Simulation summary

With RPBE-D3//r2SCAN+rVV10, we obtain for AlMe2Cl adsorbed on bare monoclinic HfO2(-111) (molecular adsorption, coverage 0.76 nm⁻²) (remark: not checked against measurements; counts from the monomer, though the vapour can be largely dimers) a binding energy to the surface (negative if bound) of -2.32 eV.
Calculations on the gas-phase reaction SiCl3(NEtMe) → SiHCl3 + MeN=CHMe with transition-state theory on ωB97M-V//PBE0-D3(BJ) (remark: not checked against measurements) yield a log10 k_uni (s⁻¹) in the high-pressure limit at 200 °C of -18.8, a log10 k_uni (s⁻¹) in the high-pressure limit at 300 °C of -13.2 and a log10 k_uni (s⁻¹) in the high-pressure limit at 400 °C of -9.3.
Calculations on an O atom (bonded to 2 In and 1 Ga at 1.85 to 2.23 Å) in amorphous InGaO_x (In/Ga = 1/1) (quenched structure 3, no defects) with r2SCAN with semicore states (remark: such values missed their lab check; a learned potential made the glass) yield a ¹⁷O C_Q of -4.38 MHz.
Calculations on the activated complex in the gas-phase protolytic reaction between TaCl5 and N2H4 that yields Ta(NH2NH)Cl4 and HCl (step 1 of 2 on the singlet surface) with ωB97X-D3(BJ) yield a length of the Ta–Cl bond that is cleaved in the reaction of 3.68 angstrom, a Mayer bond order of the Ta–Cl bond broken in the reaction of 0.13, a length of the H–N bond that is cleaved in the reaction of 1.06 angstrom, a Mayer bond order of the H–N bond broken in the reaction of 0.81, a r_Ta–N (bond formed during the reaction) of 2.19 angstrom and a MBO of the Ta–N bond that forms in the reaction of 1.21.
With PBEsol + Boltzmann transport, we obtain for D011 Al3Ni (remark: the same calculation in r2SCAN missed its lab check) a phonon-limited electrical resistivity along a at 295 K of 13.7 micro-ohm cm, an electron-phonon resistivity at 295 K along [010] of 10.8 micro-ohm cm, an electrical resistivity due to phonon scattering at 295 K, current along c of 13.8 micro-ohm cm and an average electrical resistivity over crystal directions at 295 K, phonon scattering only of 12.6 micro-ohm cm.
Calculations on a-In-Ga-Zn-O (In:Ga:Zn = 1:3:2) containing an H_i defect (sample #7 (168 atoms), Fermi level at the CBM, relative to ½H2) with HSE06 (remark: a learned potential made the glass; the activation energy is too high, to judge by measurements) yield an E_f + E_m (lowest formation energy, long-range migration barrier), q = +1 of 0.65 eV.
With r2SCAN+rVV10, we obtain for HfBr4 adsorbed on Si(100)-(2×1), with one Cl on each dimer atom (coverage 0.85 per nm², intact) (remark: at best metastable, as a reacted form is lower in r2SCAN+rVV10) a closest nonbonded contact between adsorbate Hf and surface Cl of 3.87 angstrom and a largest adsorption-induced change in Br-Hf bond length of 0.007 angstrom.
With rev-vdW-DF2, we obtain for Ru(0001) with adsorbed Ru(PF3) (remark: a bond is so stretched that an adsorbate may be little more than its pieces; a ligand is bound by another atom than usual) a shortest bond from adsorbate Ru to surface Ru of 2.37 angstrom, a closest P(ads)–Ru(surf) contact of 2.19 angstrom and a longest intra-adsorbate F-P bond length of 1.64 angstrom.
Calculations on C2H4/Ir(111), clean surface (molecular adsorption, coverage 0.98 nm⁻²) with rev-vdW-DF2 (remark: the same calculation in r2SCAN+rVV10 missed its lab check) yield a binding energy to the surface (negative if bound) of -1.27 eV.
With r2SCAN-D4//ωB97X-D3(BJ), we obtain for gaseous SeH(iPr) (name: hydrido(isopropyl)selenium) (remark: not checked against measurements; not a one-electron transition, so may not be a spectrum's first strong band; the ion is at best metastable) a VDE of the anion (dissociated into weakly bound fragments) of 2.15 eV.
Calculations on CsCl-type LiPd (space group Pm-3m) (r2SCAN-optimized geometry) with HSE06 + Boltzmann transport with a constant relaxation time (remark: the same calculation in r2SCAN missed its lab check on Hall coefficients for a constant mean free path) yield a normal Hall coefficient at 295 K (low field, negative for n-type conduction) of -1.49 ×10⁻¹⁰ m³/C.
Calculations on a C atom (bonded to 3 H and In; one of 2 alike) of intact adsorbed InMe3 on clean NiSi(010) slab (Miller indices referred to the Pnma cell with b shortest) (θ = 0.89 nm⁻²) with RPBE ΔSCF on r2SCAN+rVV10 geometries (remark: its lab check passed, but had no case like this; the thin slab distorts; the surface is metastable, as it has a lower form; partly dissociated, with a bond stretched by over 18%; at best metastable, as a reacted form is lower) yield a C 1s BE (vs. E_F, one-point calibration to experiment) of 283.36 eV.
Calculations on the gas-phase DEA reaction e⁻ + WF → W + F⁻ with ωB97M-V//ωB97X-D3(BJ) (remark: not checked against measurements; a ground state's spin is unsure) yield a thermochemical reaction threshold ΔE(0 K) of 2.12 eV.
With r2SCAN, we obtain for C_O–Ge_Zr in monoclinic zirconia (charge +2, on the O site with 3 Zr at 2.05 to 2.16 Å, atom: C with 2 O at 1.28 to 1.29 Å and 1 Ge at 1.94 Å, part of the defect) a ground-state Bader charge of C of 1.31 e.
Calculations on the gas-phase dissociative electron attachment e⁻ + GeMe3(O2CH) → GeMe2(O2CH)⁻ (rearranged) + CH3 with r2SCAN-D4//ωB97X-D3(BJ) (remark: not checked against measurements) yield a thermochemical reaction threshold ΔE(0 K) of 1.20 eV.
With r2SCAN+rVV10, we obtain for polar orthorhombic (Pca21) HfO2 with Ba on 3.12% of the cation sites and compensating vacancies on 1.56% of the O sites ((001) film at +2% biaxial strain, one quasi-random Hf31BaO63 cell) (remark: not checked against measurements) a mean static relative permittivity at constant strain of 23.9, an ε_⊥ (static, normal to the film plane, fixed strain) of 24.6, an average high-frequency dielectric constant ε_∞ of 4.69, a static dielectric constant for E ∥ a (long axis), clamped cell of 20.8, a static dielectric tensor component ε_22 at constant strain of 26.3 and a low-frequency dielectric constant along [001], the polar axis, at constant strain of 24.6.
Calculations on B_Si–V_C in 4H-silicon carbide (C on h and Si on k, m = 0 μB at charge +1, m = 1 μB at charge 0, q = +1 in a metastable configuration) with r2SCAN + one-dimensional multiphonon theory with HSE06 coupling (remark: other routes probably dominate; such values missed their lab check badly, and real capture can be far faster) yield a direct multiphonon electron capture cross-section at 300 K, charge state +1 of 1.1e-14 cm² and a hole capture cross section by direct multiphonon emission at 300 K for the defect in charge state 0 of 1e-22 cm².
With HSE06-D3(BJ)//r2SCAN+rVV10, we obtain for the reaction PH3 → PH2* + H* on Ge(100)-(2×1), with one H on each dimer atom (1.28 nm² cell) (remark: r2SCAN+rVV10 missed its lab check on barriers) a ΔE‡ (from the adsorbed state) of 1.38 eV and an apparent activation energy relative to the separated reactants of 1.05 eV.
With r2SCAN+rVV10, we obtain for the reaction O-H* + Si(nPr)Cl3 → O-Si(nPr)Cl2* + HCl (first ligand exchange) on hydroxylated alpha-Al2O3 (0001) surface with 15.3 bridging OH groups per square nanometre (surface supercell of 1.37 nm²) (remark: not checked against measurements) an E_ads before reaction (negative = bound) of -0.69 eV, an E_rxn (separated products vs. separated reactants) of -0.23 eV, a reaction energy ΔE, separated reactants → separated products, at the most favorable site found of -0.46 eV, a reaction energy ΔE, separated reactants → adsorbed products (before desorption) of -0.73 eV and a ΔE_des of the gaseous product of 0.49 eV.
Calculations on oxygen interstitial defect in a-In-Ga-O, In/Ga = 1/2 (at a site where it rests at charge 0 as a peroxide ion, with O bonded to Ga at 1.90 Å, Ga at 1.97 Å, and O bonded to In at 2.15 Å, In at 2.26 Å) with r2SCAN (remark: a learned potential made the glass; not checked against measurements, and a related check on crystals missed; the RPA puts such levels lower in energy; one site in one model) yield a (0/-2) transition level below the conduction band of 1.14 eV.
With B2GP-PLYP-D3(BJ)//ωB97X-D3(BJ), we obtain for the gas-phase dissociative electron attachment e⁻ + Rh(thd)(CO)2 → Rh(thd)(CO)⁻ + CO (thd: 2,2,6,6-tetramethyl-3,5-heptanedionato) (remark: not checked against measurements) a thermochemical reaction threshold ΔE(0 K) of 0.61 eV.
With PBE0-D3(BJ), we obtain for the gas-phase reaction Rh2Cl6 → 2 RhCl3 (remark: not checked against measurements; a ground state's spin is unsure) an enthalpy of dissociation at 298 K of 178.8 kJ/mol and a ΔS_rxn (298 K, 1 bar) of 195 J/(mol K).
Calculations on the Si-terminated TaSi2(10-12) slab with one Ag atom substituted for Si in its uppermost atomic plane with rev-vdW-DF2 yield a height h of Ag above the top atoms of the bare surface of 0.57 angstrom, a distance of Ag from the ideal lattice position of 0.60 angstrom, an Ag–Ta nearest-neighbour distance of 2.83 angstrom, an Ag–Si nearest-neighbour distance of 2.95 angstrom, an Ag Bader charge of -0.31 e and a largest shift in a host atom's position of 0.07 angstrom.
Calculations on gaseous SnF4(OMe2) (name: (dimethyl ether)tetrafluorotin) with binary-encounter-Bethe (BEB) theory on Hartree-Fock orbitals with an ωB97M-V threshold (remark: not checked against measurements) yield a total cross section for ionization by electron impact at 15 eV of 0.192 Å², a total cross section for ionization by electron impact at 20 eV of 1.64 Å², a total cross section for ionization by electron impact at 30 eV of 5.77 Å², a total cross section for ionization by electron impact at 50 eV of 10.2 Å², a total cross section for ionization by electron impact at 70 eV of 12.0 Å² and a total cross section for ionization by electron impact at 100 eV of 12.7 Å².